When pseudomorphic Rh on Al(100) is calculated with RPBE (remark: the same calculation in r2SCAN+rVV10 missed its lab check on wetting), the layer 1 addition energy per atom, relative to the equilibrium bulk metal (negative: wets) is -0.71 eV, the incremental formation energy per atom of layer 2 vs. unstrained bulk metal is 0.52 eV, the incremental formation energy per atom of layer 3 vs. unstrained bulk metal is -0.03 eV, the areal energy cost of depositing the first monolayer from the bulk metal (negative if favorable) is -1.37 J m-2, the mean adatom binding energy in the first ML, gas-phase atom reference (positive = bound) is 5.69 eV and the subsurface burial energy of the first monolayer, per atom (negative if burial is favored) is -1.09 eV.

When pseudomorphic Ru on TiN(111), with a full layer of O in the places of the next N is calculated with rev-vdW-DF2 (remark: the same calculation in r2SCAN+rVV10 missed its lab check on wetting; an idealized termination), the layer 1 addition energy per atom, relative to the equilibrium bulk metal (negative: wets) is 2.77 eV, the incremental formation energy per atom of layer 2 vs. unstrained bulk metal is -0.22 eV, the incremental formation energy per atom of layer 3 vs. unstrained bulk metal is 0.29 eV, the areal energy cost of depositing the first monolayer from the bulk metal (negative if favorable) is 5.74 J m-2 and the mean adatom binding energy in the first ML, gas-phase atom reference (positive = bound) is 4.39 eV.

We ran PBEsol on a fully strained (unrelaxed in-plane) epitaxial Ag layer on Pd(111) (remark: the same calculation in r2SCAN+rVV10 missed its lab check on wetting) and found that its layer 1 addition energy per atom, relative to the equilibrium bulk metal (negative: wets) is -0.29 eV, its incremental formation energy per atom of layer 2 vs. unstrained bulk metal is 0.02 eV, its incremental formation energy per atom of layer 3 vs. unstrained bulk metal is 0.07 eV, its areal energy cost of depositing the first monolayer from the bulk metal (negative if favorable) is -0.72 J m-2, its mean adatom binding energy in the first ML, gas-phase atom reference (positive = bound) is 3.38 eV and its subsurface burial energy of the first monolayer, per atom (negative if burial is favored) is 0.15 eV.

When pseudomorphic Nb on Al(110) is calculated with PBEsol (remark: the same calculation in r2SCAN+rVV10 missed its lab check on wetting), the layer 1 addition energy per atom, relative to the equilibrium bulk metal (negative: wets) is 0.87 eV, the incremental formation energy per atom of layer 2 vs. unstrained bulk metal is 0.11 eV, the incremental formation energy per atom of layer 3 vs. unstrained bulk metal is 0.16 eV, the areal energy cost of depositing the first monolayer from the bulk metal (negative if favorable) is 1.22 J m-2 and the subsurface burial energy of the first monolayer, per atom (negative if burial is favored) is -1.38 eV.